formula  case  method  remark  Arrhenius activation energy referenced to the adsorbed state at 250 °C [eV]  log10 of the frequency factor for reaction of the adsorbed molecule in s⁻¹ at 250 °C  log10[k(250 °C)/s⁻¹] for the adsorbed precursor state reacting  log10 of the back-reaction rate constant in s⁻¹ at 250 °C  log10 of the reaction probability per impingement at T = 250 °C
amorphous SiO2 with 4.1 OH per nm², carrying the product of O-H* + Mo(C6H6)2 → O-Mo(C6H6)(C6H6·H)*  reaction Mo(C6H6)(C6H6·H)* + H2 → MoH(C6H6)(C6H6·H)* + H* (with that H on an atom that held the fragment, and then MoC12H14 leaves to the gas), 1.45 nm² supercell, gas pressure 10 Pa  transition-state theory on r²SCAN+rVV10  not checked against measurements; a lower path may exist; one patch of a glass that a learned potential made; the precursor's own reaction is doubtful; the slab has a lower form; with estimated vibrations  0.69  11.7  5.1  6.6  -8.3